{"formula": "LiMn2F6", "sg": "P4_2nm, #102", "xc": "r2SCAN+U", "largest atomic moment [μB]": 4.14, "magnetisation [T]": 0.00, "lead of parallel spins over the best other order [meV per magnetic atom]": -12.3}
{"formula": "RbLiFe2O4", "sg": "Pma2, #28", "xc": "DFT (r2SCAN)", "largest atomic moment [μB]": 3.49, "magnetisation [T]": 0.00, "lead of parallel spins over the best other order [meV per magnetic atom]": -437}
{"formula": "MnVF6", "sg": "R-3, #148", "xc": "DFT (r2SCAN)", "largest atomic moment [μB]": 4.04, "magnetisation [T]": 0.68, "lead of parallel spins over the best other order [meV per magnetic atom]": 3}
{"formula": "Rb3FeS3", "sg": "P2_1/c, #14", "xc": "r2SCAN+rVV10", "largest atomic moment [μB]": 3.50, "magnetisation [T]": 0.00, "lead of parallel spins over the best other order [meV per magnetic atom]": -181}